- amorphous In-Zn-O with In:Zn = 1:5, In atom (with a share of the trapped electrons; neighbours O at 2.14, 2.17, 2.22 and 2.37 Å; nearest metal Zn at 2.55 Å; 3.0 Å from the defect) at an O vacancy holding one H (charge -1; as H on metal; the missing O was bonded to 4 Zn; nearest metals Zn at 1.9 Å, Zn at 1.9 Å, Zn at 2.0 Å, Zn at 2.5 Å and In at 3.0 Å): LAK on r2SCAN geometries (remark: such values missed their lab check, which had only other elements; a learned potential made the glass; it may ionize in a larger cell; metals trap two of the electrons, and in HSE06 such forms are almost never as stable as charge +1) ¹¹⁵In quadrupolar coupling constant C_Q -312 MHz, electric field gradient asymmetry parameter 0.31
- sinoite (Si$_2$N$_2$O), carbon on the nitrogen site complexed with a nitrogen antisite on the oxygen site, charge -1, spin 1/2, about C1 symmetry, nucleus: C with 3 Si at 1.79 to 1.82 Å, part of the defect and with the most spin: r2SCAN on HSE06 geometries ∫(ρ↑ − ρ↓) dV over the atom's Voronoi cell 0.731 electrons